Calculated properties

Calculations on MoRu (C2/m) with DFT (r2SCAN) yield an absorption of a small sphere in water (400 to 700 nm) of 7.5 μm²/μm³ and an absorption of a small sphere in water (700 to 1350 nm) of 2.6 μm²/μm³.